Simulation summary

Calculations on IrPdSc2 in P4/mmm, no. 123 with PBEsol yield a lowest optical phonon at the zone centre (negative if imaginary) of 92.91 cm⁻¹.
With r2SCAN, we obtain for B2MgS3Se in Cm, no. 8 (biaxially strained by +2.25% in the (100) plane) a lowest optical phonon at the zone centre (negative if imaginary) of 95.45 cm⁻¹.
Calculations on AgPPd in F-43m, no. 216 with PBEsol yield a lowest optical phonon at the zone centre (negative if imaginary) of 131.5 cm⁻¹, an electron-phonon coupling constant λ of 0.604 and an electrons' mean free path at 300 K of 4.569 nm.
Calculations on Ga2GeS in R-3m, no. 166 with LDA yield a lowest optical phonon at the zone centre (negative if imaginary) of 104.5 cm⁻¹.
With SevenNet-l3i5 (machine-learned potential), we obtain for BaCaGe4Se10 in P1, no. 1 a lowest optical phonon at the zone centre (negative if imaginary) of 28.60 cm⁻¹.
Calculations on NbRu2Al in Fm-3m (+1.6% uniaxial strain along [001]) with r2SCAN yield a lowest optical phonon at the zone centre (negative if imaginary) of 198.6 cm⁻¹.
With PET-OMat-S (machine-learned potential), we obtain for Ge3MnNi4 in Im-3m, no. 229 (remark: not the ground state) a lowest optical phonon at the zone centre (negative if imaginary) of -59.99 cm⁻¹.
With r2SCAN, we obtain for STeZn2 in P3m1, no. 156 a lowest optical phonon at the zone centre (negative if imaginary) of 30.14 cm⁻¹.